When MoCu5 (space group No. 189) (lattice fixed to that of MoPd5) is calculated with SevenNet-l3i5 (machine-learned potential), the shear modulus (Hill average) is 11.93 GPa, the Young's modulus (Hill average) is 33.20 GPa, the elastic constant C11 is 84.00 GPa, the elastic constant C12 is 53.12 GPa, the elastic constant C13 is 29.09 GPa and the elastic constant C33 is 73.61 GPa.
We ran DFT-PBEsol on HgZnSSe (space group No. 186) and found that its shear modulus (Hill average) is 20.91 GPa, its Young's modulus (Hill average) is 56.41 GPa, its elastic constant C11 is 89.27 GPa, its elastic constant C12 is 50.80 GPa and its elastic constant C13 is 42.87 GPa.
We ran PET-MAD-S 1.6 (machine-learned potential) on La3RhAl3Sn2 (space group P-62m) and found that its shear modulus (Hill average) is 37.01 GPa, its Young's modulus (Hill average) is 92.79 GPa, its elastic constant C11 is 93.84 GPa, its elastic constant C12 is 39.92 GPa, its elastic constant C13 is 45.19 GPa and its elastic constant C33 is 121.6 GPa.
When LaYCu2O4 (space group No. 164) is calculated with SevenNet-l3i5 (machine-learned potential), the shear modulus (Hill average) is 26.72 GPa, the Young's modulus (Hill average) is 74.00 GPa, the elastic constant C11 is 145.2 GPa, the elastic constant C12 is 64.16 GPa, the elastic constant C13 is 84.86 GPa and the elastic constant C33 is 245.5 GPa.
When lanthanum orthotantalate (LaTaO4) (space group No. 141) is calculated with DFT-r2SCAN, the shear modulus (Hill average) is 37.29 GPa, the Young's modulus (Hill average) is 101.3 GPa, the elastic constant C11 is 209.6 GPa, the elastic constant C12 is 51.90 GPa and the elastic constant C13 is 78.32 GPa.
When Na2MgZrSeS3 (space group No. 6) is calculated with PET-MAD-S 1.6 (machine-learned potential), the shear modulus (Hill average) is 33.47 GPa, the Young's modulus (Hill average) is 82.18 GPa, the Poisson's ratio (Hill average) is 0.228, the longitudinal speed of sound in a polycrystal is 5.324 km/s, the transverse speed of sound in a polycrystal is 3.161 km/s and the elastic Debye temperature is 378.6 K.
We ran MACE-MPA-0+D3(BJ) (machine-learned potential) on Ba4Zn2N2AsP (space group No. 6) and found that its shear modulus (Hill average) is 22.19 GPa, its Young's modulus (Hill average) is 57.21 GPa, its Poisson's ratio (Hill average) is 0.289, its longitudinal speed of sound in a polycrystal is 3.702 km/s, its transverse speed of sound in a polycrystal is 2.017 km/s and its elastic Debye temperature is 229.8 K.
We ran MACE-MPA-0 (machine-learned potential) on GdPdSn (space group No. 189) and found that its shear modulus (Hill average) is 35.64 GPa, its Young's modulus (Hill average) is 94.91 GPa, its elastic constant C11 is 142.7 GPa, its elastic constant C12 is 63.74 GPa, its elastic constant C13 is 81.29 GPa and its elastic constant C33 is 109.0 GPa.